bare Cu(111) versus amorphous HfO2 with 6.7 OH per nm², initial uptake of tetrakis(tert-butoxo)hafnium after the inhibitor bis(dimethylamino)dimethylsilane (100 Pa; a layer with a one-molecule gap in each cell wherever it stays), precursor at 10 Pa; transition-state theory on rev-vdW-DF2//r2SCAN+rVV10 (no better than guessing on published processes) (remark: this method missed its lab check on sticking probabilities; first steps on ideal surfaces, not a film's selectivity; one patch of a glass that a learned potential made; this approach missed its lab check on selectivity; uptake on HfO2 is rough); log10 of the uptake rate on Cu(111) over that on HfO2 (150 °C) -0.9
gaseous AlCl(OH)2, name: chlorodihydroxoaluminium; binary-encounter-Bethe (BEB) theory on Hartree-Fock orbitals with an ωB97M-V threshold (remark: not checked against measurements); total electron-impact ionization cross section at 100 eV 8.59 Å²; total electron-impact ionization cross section at 200 eV 7.02 Å²; total electron-impact ionization cross section at 500 eV 4.22 Å²; total electron-impact ionization cross section at 1000 eV 2.58 Å²
N diffusion toward the bulk at the Rh(111) surface, most weakly bound N adatom at a coverage of 10.6 atoms/nm² (6 per cell), the rest remaining adsorbed, from its most stable surface site to its most stable subsurface site within 2.15 Å of the surface; r2SCAN+rVV10 on rescaled rev-vdW-DF2 geometries (remark: not checked against measurements; the slab may have a lower magnetic state; metastable, as a structure with two adatoms bonded lies lower; the saddle leads to a state with a displaced host atom); overall barrier (without zero-point energy) 1.06 eV
amorphous 5:1:6 indium-gallium-zinc oxide, O atom (bonded to 2 In, 1 Ga and 1 Zn; 3.19 Å from the defect) at interstitial H (charge -1; as H on metal; nearest metals In at 1.9 Å, In at 2.0 Å, In at 2.2 Å, Zn at 2.9 Å and In at 3.5 Å); LAK on r2SCAN geometries (remark: such values missed their lab check; a learned potential made the glass; usually not the lowest form at this charge; includes a lasting rearrangement of the glass); quadrupole coupling C_Q of ¹⁷O -2.38 MHz
InGaZnO<sub>4</sub> (IGZO) (space group P2/m, No. 10), Hf incorporated on the In sublattice (Hf<sub>In</sub>), Ga and Zn ordered in rows, charge +1, on the In site with 6 O at 2.17 to 2.23 Å, atom: Hf with 7 O at 2.07 to 2.33 Å, part of the defect; PBEsol ΔSCF on r2SCAN geometries (remark: such values missed their lab check, which had only other elements; the frozen core may make Hf's shifts 10 to 20% too large); core-level Hf 4f binding-energy shift (relative to Hf on Ga's site at charge +1) 0.35 eV
low-cristobalite SiO<sub>2</sub>(101) carrying 4.9 single silanol (≡Si–OH) sites per nm², etch step (*O)3SiCl + HF(g) + H2O(g) → (*O)2SiClF + *OH + H2O(g) (HF breaking the Si-O back bond, with H2O as the proton's relay), in-plane cell area of 1.63 nm²; RPBE//r2SCAN+rVV10 (remark: not checked against measurements); co-adsorption energy of both molecules before reaction (negative if bound) -0.79 eV; reaction energy (from the separated reactants to the separated products) 0.57 eV; reaction energy (from the separated reactants to the separated products, at the best site found) -0.01 eV; reaction energy (from the separated reactants to the adsorbed products, before desorption) 0.49 eV
Cl-exchanged Si(110):H (one H per top Si atom) with 4.8 H per nm² converted to Cl, cell area 1.25 nm²; r2SCAN+rVV10 (remark: this method missed its lab check on level shifts); highest occupied level of the slab's upper half (relative to vacuum) -5.62 eV; lowest unoccupied level of the slab's upper half (relative to vacuum) -4.41 eV
a-HfO<sub>2</sub> (6.7 OH/nm²), Si atom (bonded to 4 O, and to O of the surface) of intact adsorbed Si(OEt)4, adsorption density 0.84 nm⁻²; PBEsol ΔSCF on r2SCAN+rVV10 geometries (remark: not checked against measurements; one small patch, and a learned potential made the glass; a bond of the surface opens); core-level Si 2p3/2 binding-energy shift (relative to Si bonded to 4 O in gaseous Si(OEt)4) -0.05 eV
wurtzite Zn<sub>0.67</sub>Mg<sub>0.33</sub>O:Y with 4.17% cation-site substitution and 2.08% of cation sites vacant for charge compensation, σ = 0, monodomain, single SQS configuration, Zn<sub>29</sub>Mg<sub>16</sub>Y<sub>2</sub>O<sub>48</sub>; hybrid DFT (HSE06) (remark: not checked against measurements); elastic constant C11 196 GPa; elastic constant C12 111 GPa; elastic constant C13 94 GPa; elastic constant C33 166 GPa; elastic constant C44 47 GPa
4H-silicon carbide, interstitial Au atom (Au<sub>i</sub>), lowest-energy structure on the migration pathway; hybrid DFT (HSE06) (remark: a rival form or path lies close; not checked against measurements); lowest principal value of the elastic dipole (positive if it expands the crystal) (charge -1, Fermi level at the valence band top) 24.9 eV; middle principal value of the elastic dipole (positive if it expands the crystal) (charge -1, Fermi level at the valence band top) 25.0 eV; highest principal value of the elastic dipole (positive if it expands the crystal) (charge -1, Fermi level at the valence band top) 41.3 eV
BAs (boron arsenide) (space group F-43m, No. 216), intrinsic stacking fault on (111); DFT (r2SCAN); fault energy 58.8 mJ/m²; fault energy before relaxation 67.4 mJ/m²
one Cs atom on free-standing monolayer h-BN with a four-atom hole (one N and its three neighbours) whose 6 rim atoms are replaced by O; rev-vdW-DF2 on r2SCAN+rVV10 geometries (remark: not checked against measurements); barrier to pass through the sheet from where it lands 1.68 eV
substitutional Pd on the W site in amorphous WN, site average; PBEsol on r2SCAN geometries (remark: not checked against measurements; a learned potential made the glass; some hops differ from the host atom's; only 2 sites gave a value; sites were chosen for an easy hop of the host's atom); activation energy of the vacancy hop relative to W's own (barrier difference less binding) -1.06 eV
O⁻ + Nb channel in DEA to gaseous NbO; ωB97M-V//ωB97X-D3(BJ) (remark: not checked against measurements; unsure, as CCSD(T) disagrees); thermochemical threshold energy at 0 K 5.91 eV
the gas-phase dissociation Me2S2 → SMe + SMe, parent molecule: dimethyl disulfide; ωB97M-V//ωB97X-D3(BJ) (remark: not checked against measurements); bond dissociation energy at 0 K 2.73 eV
the reaction MoOCl3* → MoOCl2* + Cl* on Si-terminated tetragonal MoSi2(112); r2SCAN+rVV10//rev-vdW-DF2 (remark: the same calculation in rev-vdW-DF2 missed its lab check; it probably has a faster way to split); activation barrier from the adsorbed reactant 0.03 eV; energy of the transition state relative to the gas-phase reactant -3.35 eV